Simulation summary

Formula; Case; Theory; Remark; Peak cross-section of the O K-edge absorption (1st of 2 peaks) [Mb]; Peak cross-section of the O K-edge absorption (2nd of 2 peaks) [Mb]
amorphous InGaZnO4 (cooled at 3 K/ps); "O atom (neighbours Ga at 1.83 Å (which has 4 O), Zn at 1.89 Å (4 O), Ga at 2.00 Å (4 O), In at 2.65 Å (6 O); 2.06 Å from the defect) at an O vacancy (charge +2; the missing O was bonded to 2 Ga and 1 Zn; nearest metals Ga at 1.9 Å, Zn at 1.9 Å, Ga at 2.0 Å, Zn at 3.2 Å and Zn at 3.3 Å), 1 eV broadening, energy scale calibrated to ZnO's measured peak"; r2SCAN with half a core hole; "not checked against measurements; a learned potential made the glass"; 1.22; 0.45